crystal	space group	method	bulk elastic modulus [GPa]
monoclinic Na5ReO6	C2/m	r2SCAN	65
rhombohedral ordered Hf0.25Zr0.75N	R-3m	r2SCAN	267
L12 Cu3Ag	Pm-3m	r2SCAN	143
monoclinic CsNaAg2Te2	C2/m	r²SCAN+rVV10	23